DFT results

PET-MAD-S 1.6 (machine-learned potential) predicts that Li2Sn2Se3 [C2/m] has a Voigt–Reuss–Hill shear modulus of 17.48 GPa, a Hill Young's modulus E_H of 41.99 GPa, an isotropic Poisson ratio (VRH) of 0.201, a longitudinal sound velocity v_l (polycrystalline) of 3.160 km/s, a v_t (polycrystal) of 1.933 km/s and a θ_D^el of 218.0 K.
MACE-MPA-0 (machine-learned potential) predicts that MgHgPbSnTe4 [P2/m] has a Voigt–Reuss–Hill shear modulus of 13.69 GPa, a Hill Young's modulus E_H of 36.84 GPa, an isotropic Poisson ratio (VRH) of 0.345, a longitudinal sound velocity v_l (polycrystalline) of 2.865 km/s, a v_t (polycrystal) of 1.392 km/s and a θ_D^el of 148.0 K.
rVV10 gives HgMoO4 [I41/a, No. 88] a Voigt–Reuss–Hill shear modulus of 13.74 GPa, a Hill Young's modulus E_H of 39.29 GPa and an isotropic Poisson ratio (VRH) of 0.429.
MACE-MPA-0 (machine-learned potential) predicts that Sc2Ir3Pb2 [R3m, No. 160] has a Voigt–Reuss–Hill shear modulus of 47.34 GPa, a Hill Young's modulus E_H of 126.3 GPa, an elastic stiffness constant C11 of 199.0 GPa, an elastic stiffness constant C12 of 108.7 GPa, an elastic stiffness constant C13 of 81.74 GPa and an elastic stiffness constant C33 of 198.1 GPa.